First-principles data

When the reaction AlHF2* → AlF2* + H* on Al-terminated RuAl(100) is calculated with RPBE//rev-vdW-DF2, the E_a from the adsorbed reactant is 1.12 eV and the TS energy vs. gas-phase reactant is -0.75 eV.
We ran r²SCAN+rVV10//rev-vdW-DF2 on TaHBr4* → TaBr4* + H* on the Al-terminated Al3Ta(110) surface (remark: the same calculation in rev-vdW-DF2 missed its lab check) and found that its E_a from the adsorbed reactant is 0.52 eV.
When the reaction Ru(acac)2(CO)2* → Ru(acac)(CO)2* + acac* on Ru(0001) precovered with 1.3 acac per nm² (1.59 nm² cell, acac: acetylacetonate) is calculated with r²SCAN+rVV10//rev-vdW-DF2 (remark: the same calculation in rev-vdW-DF2 missed its lab check on clean surfaces' barriers; the barrier may be too high, as the path starts above the reactants' lowest state; the saddle is mainly another motion than the bond's breaking), the E_a from the adsorbed reactant is 1.10 eV.
When the reaction Mo(cyclo[CCHCHCHCHCH])* → Mo* + cyclo[CCHCHCHCHCH]* on Mo/N-terminated β-Mo2N(001) is calculated with rev-vdW-DF2 (remark: this method missed its lab check), the E_a from the adsorbed reactant is 0.84 eV.
When splitting of chemisorbed SiF2N(CH3)2 into adsorbed SiFN(CH3)2 and a fluorine adatom on Si-terminated MoSi2(112) with the tetragonal structure is calculated with rev-vdW-DF2 (remark: this method missed its lab check), the E_a from the adsorbed reactant is 0.71 eV.
We ran RPBE//rev-vdW-DF2 on surface dissociation of adsorbed I2 to 2 adsorbed I atoms on the silicon-terminated (10-12) facet of NbSi2 (remark: the saddle is mainly another motion than the bond's breaking) and found that its E_a from the adsorbed reactant is 0.14 eV and its TS energy vs. gas-phase reactant is -0.15 eV.
We ran RPBE//rev-vdW-DF2 on BHCl* → BCl* + H* on Rh(111) (remark: the saddle is mainly another motion than the bond's breaking) and found that its E_a from the adsorbed reactant is 0.03 eV.
When CoO(CH2CHCH2)(a) → CoO(a) + CH2CHCH2(a) on the cobalt (0001) surface is calculated with RPBE//rev-vdW-DF2, the E_a from the adsorbed reactant is 0.97 eV.
When IrO2* → IrO* + O* on Ir(111) is calculated with rev-vdW-DF2 (remark: this method missed its lab check), the E_a from the adsorbed reactant is 0.63 eV.
We ran optB88-vdW//rev-vdW-DF2 on the reaction tmm* → CH2C(CH)CH2* + H* on Si-terminated tetragonal WSi2(112) (tmm: trimethylenemethane) (remark: the same calculation in rev-vdW-DF2 missed its lab check) and found that its E_a from the adsorbed reactant is 1.37 eV.
When CH3NHCHC* → CH2NHCHC* + H* on Ni(111) is calculated with RPBE//rev-vdW-DF2, the E_a from the adsorbed reactant is 0.82 eV.
When the reaction SiCl3OC(CH3)(CHC(CH3)(O))* → acac* + SiCl3* on Si-terminated CoSi2(111) (acac: acetylacetonate) is calculated with r²SCAN+rVV10//rev-vdW-DF2 (remark: the same calculation in rev-vdW-DF2 missed its lab check; a lower, chelated state may have been missed; DFT didn't follow the whole path), the E_a from the adsorbed reactant is 1.64 eV.
When the reaction SiFCH3* → SiCH3* + F* on Ni/Si-terminated NiSi(111) is calculated with r²SCAN+rVV10//rev-vdW-DF2 (remark: the same calculation in rev-vdW-DF2 missed its lab check), the E_a from the adsorbed reactant is 0.39 eV.
When the reaction Sc(CH3CH(CH2)CH3)Cp2* → ScCp2* + CH3CH(CH2)CH3* on Al/Sc-terminated Al3Sc(111) is calculated with optB88-vdW//rev-vdW-DF2 (remark: the same calculation in rev-vdW-DF2 missed its lab check; a pose with a barely broken bond is lower), the E_a from the adsorbed reactant is 0.21 eV.
When the elementary step COOH* + * → CO2* + H* on C54-TiSi2(111) with Si termination is calculated with r²SCAN+rVV10//rev-vdW-DF2 (remark: the same calculation in rev-vdW-DF2 missed its lab check), the E_a from the adsorbed reactant is 0.91 eV.
When the reaction Ru(CH3C(O)CC(CH3)O)(acac)* → Ru(acac)* + CH3C(O)CC(CH3)O* on Ru/Si-terminated CsCl-type RuSi(110) (acac: acetylacetonate) is calculated with r²SCAN+rVV10//rev-vdW-DF2 (remark: the same calculation in rev-vdW-DF2 missed its lab check; the saddle has no imaginary mode on a rigid slab), the E_a from the adsorbed reactant is 1.11 eV.
When MoOBr* → MoO* + Br* on Mo(321) is calculated with rev-vdW-DF2 (remark: this method missed its lab check), the E_a from the adsorbed reactant is 0.04 eV.
We ran RPBE//rev-vdW-DF2 on the loss of one H atom from adsorbed CH2CHCH2 to the Al/Ir-terminated IrAl(110) surface, leaving CH2CHCH* and H* and found that its E_a from the adsorbed reactant is 0.93 eV.
We ran rev-vdW-DF2 on the reaction CNH* → CN* + H* on Al/Ni-terminated NiAl(110) precovered with 6.4 CN per nm² (cell cross-section 0.94 nm^2) (remark: this method missed its lab check on clean surfaces' barriers; the layer rearranges into a higher form than its reference, and a lower one may exist) and found that its E_a from the adsorbed reactant is 1.55 eV, its reverse reaction barrier with respect to separately adsorbed products is 1.23 eV and its transition-state destabilisation relative to the clean surface, both energies referenced to the gas (positive = less stable) is 1.27 eV.
We ran rev-vdW-DF2 on SiH2F2* → SiH2F* + F* on the Si-terminated NiSi2(111) surface (remark: this method missed its lab check) and found that its E_a from the adsorbed reactant is 0.92 eV and its TS energy vs. gas-phase reactant is 0.71 eV.
When SiF2* → SiF* + F* on the Si-terminated TaSi2(10-12) surface is calculated with optB88-vdW//rev-vdW-DF2 (remark: the same calculation in rev-vdW-DF2 missed its lab check; the surface itself rearranges), the E_a from the adsorbed reactant is 0.48 eV and the TS energy vs. gas-phase reactant is -1.22 eV.
We ran rev-vdW-DF2 on the reaction Ti(HF)(NH)F3* → Ti(NH)F3* + HF* on N/Ti-terminated TiN(100) (remark: this method missed its lab check; freeing the products takes more than this barrier; a reactant or product has no intact minimum) and found that its E_a from the adsorbed reactant is 0.25 eV.
We ran rev-vdW-DF2 on the surface step Al(acac)I2(ads) → Al(acac)I(ads) + I(ads) on RhAl(110) (Al/Rh termination) (acac: acetylacetonate) (remark: this method missed its lab check; an adsorbate has partly split; the barrier may be too low, as DFT didn't follow the whole path) and found that its E_a from the adsorbed reactant is 0.14 eV.
We ran RPBE//rev-vdW-DF2 on the reaction Cu(dmap)2* → Cu(CH3N(CH3)CH2C(CH3)O)(dmap)* + H* on Al-terminated θ-CuAl2(001) precovered with 21.9 Cu per nm² (1.83 nm² cell, dmap: 1-dimethylamino-2-propoxide) (remark: the surface itself rearranges; a bond is so stretched that an adsorbate may be little more than its pieces; the layer has a lower arrangement that the search missed; the barrier may be far too high, as the path may not begin at the reactant's lowest pose; the layer rearranges into a lower form than its reference; the layer is metastable) and found that its E_a from the adsorbed reactant is 1.22 eV.
When the elementary step cyclo[C(CH3)(SiH2)CHCHCHCH]* → C5H4Me* + SiH2* on the silicon-terminated PtSi(011) surface (cell with b < a < c) is calculated with optB88-vdW//rev-vdW-DF2 (remark: the same calculation in rev-vdW-DF2 missed its lab check), the E_a from the adsorbed reactant is 1.04 eV.
We ran RPBE//rev-vdW-DF2 on the reaction MoH(Cp)* → Mo(Cp)* + H* on Si-terminated Mo3Si(110) and found that its E_a from the adsorbed reactant is 0.43 eV.
When the elementary step Al(CH2CHCH2)(CH3)2* → Al(CH2CHCH2)(CH3)* + CH3* on CoAl(110) with mixed Al/Co termination is calculated with optB88-vdW//rev-vdW-DF2 (remark: the same calculation in rev-vdW-DF2 missed its lab check; a bond is so stretched that an adsorbate may be little more than its pieces; the path may not begin at the reactant's pose), the E_a from the adsorbed reactant is 0.43 eV.
When the reaction CHCCHCC* → CCCHCC* + H* on Sc/Si-terminated ScSi(010) (axes c < a < b) is calculated with optB88-vdW//rev-vdW-DF2 (remark: the same calculation in rev-vdW-DF2 missed its lab check), the E_a from the adsorbed reactant is 0.90 eV.
When the reaction Al(CH3)BrCl* → Al(CH3)Br* + Cl* on Al-terminated Al3Ti(110) is calculated with rev-vdW-DF2 (remark: this method missed its lab check), the E_a from the adsorbed reactant is 0.22 eV and the TS energy vs. gas-phase reactant is -1.60 eV.